compound, space group, case, theory, remark, result
Ca2Pd4SnGe3, P-4m2, "arsenic incorporated on the germanium sublattice (4-fold site), 1 in 12", DFT-r2SCAN, -, DOS near E_F (about ±0.4 eV) 0.459 states/eV per atom
TaPt3S4Se4, P3m1, "iodine incorporated on the sulfur sublattice (site 4 of 4), 1 in 12", optB88-vdW, -, DOS near E_F (about ±0.4 eV) 0.220 states/eV per atom
HfW3N2, P4mm, "neutral vacancy on the tungsten sublattice (site 3 of 3), 24-atom cell", rev-vdW-DF2, -, DOS near E_F (about ±0.4 eV) 0.471 states/eV per atom
Fe3GaGe2, P6/mmm, "neutral boron interstitial, 36-atom cell", DFT-r2SCAN, -, DOS near E_F (about ±0.4 eV) 0.457 states/eV per atom; spin polarization P close to the Fermi level -22.42 %; largest local spin magnetic moment μ_spin 2.393 Bohr magnetons
Hf2CuGa, Fm-3m, "cobalt incorporated on the copper sublattice, 25% Co", r2SCAN+SOC, "doubtful: the run may have ended in a false, metastable or unconverged electronic or spin state", DOS near E_F (about ±0.4 eV) 0.567 states/eV per atom
NaZr2AsTe2, R-3m, "neutral tellurium self-interstitial, 24-atom cell", r2SCAN+SOC, -, DOS near E_F (about ±0.4 eV) 0.274 states/eV per atom
Hf3Ti4C2N5, R3m, "O substituting for N (site 2 of 5), 20% O", DFT-PBEsol, "doubtful: the average over energy may be far from the value at the Fermi level itself, and can even change the other way", DOS near E_F (about ±0.4 eV) 0.357 states/eV per atom
MgLa2Ga2, P4/mbm, "lithium incorporated on the gallium sublattice, 1 in 12", DFT-PBEsol, -, DOS near E_F (about ±0.4 eV) 1.026 states/eV per atom
Mg6Ir2Ag, P-3m1, -, OFR2, -, DOS near E_F (about ±0.4 eV) 0.391 states/eV per atom
YRhAu2, I-4m2, -, TASK, -, DOS near E_F (about ±0.4 eV) 0.347 states/eV per atom
Hf6Zr2C3N5, Cm, "neutral Zr-on-Hf antisite (site 1 of 6), 48-atom cell", DFT-HSE06, -, DOS near E_F (about ±0.4 eV) 0.208 states/eV per atom
BaSrLa8Mg2, I4/mmm, -, DFT-PBEsol, -, DOS near E_F (about ±0.4 eV) 1.314 states/eV per atom; ω_max(Γ) of the simulation cell 194.4 cm⁻¹; SrLa4Mg–BaLa4Mg mixing energy (P4/mmm endmembers as reference) 0.985 meV per atom
Mg2Rh4SnGe, P4/mmm, "neutral magnesium-on-tin antisite defect, 32-atom cell", BEEF-vdW, -, DOS near E_F (about ±0.4 eV) 0.305 states/eV per atom
orthorhombic WP2, -, "carbon incorporated on the phosphorus sublattice (5-fold site), 6.25% C", DFT-r2SCAN, -, DOS near E_F (about ±0.4 eV) 0.194 states/eV per atom
Chevrel-phase KMo6S8, -, "neutral oxygen interstitial, 30-atom cell", r2SCAN+D3(BJ), -, DOS near E_F (about ±0.4 eV) 0.473 states/eV per atom
Sc5Ga2Te, Fmmm, "aluminum incorporated on the gallium sublattice, 1 in 8", TM, -, DOS near E_F (about ±0.4 eV) 1.123 states/eV per atom
Ca4PtBiO, I4mm, "chlorine incorporated on the oxygen sublattice, 1 in 5", DFT-r2SCAN, -, DOS near E_F (about ±0.4 eV) 0.319 states/eV per atom
Hf3TiCr2Ir2, I4mm, -, DFT-PBEsol, -, DOS near E_F (about ±0.4 eV) 0.824 states/eV per atom; spin polarization P close to the Fermi level -24.78 %; shear modulus (VRH average) 74.97 GPa; Hill Young's modulus E_H 198.1 GPa; largest local spin magnetic moment μ_spin 0.856 Bohr magnetons; Hf2CrIr–Ti2CrIr mixing energy (P4/mmm endmembers as reference) 26.18 meV per atom
In2BiSe, Fddd, -, r2SCAN+rVV10, -, DOS near E_F (about ±0.4 eV) 0.301 states/eV per atom
HfZrC2, P-3m1, -, DFT-HSE06, -, DOS near E_F (about ±0.4 eV) 0.108 states/eV per atom
Ca5Ge3H, Fmmm, -, r2SCAN+SOC, -, DOS near E_F (about ±0.4 eV) 0.470 states/eV per atom
Ni6Zn2N, P4/mmm, -, r2SCAN+SOC, -, DOS near E_F (about ±0.4 eV) 0.719 states/eV per atom
TaRhNi4, F-43m, -, BLYP, -, DOS near E_F (about ±0.4 eV) 1.112 states/eV per atom
CuInSn, P4/nmm, -, DFT-r2SCAN, -, DOS near E_F (about ±0.4 eV) 0.356 states/eV per atom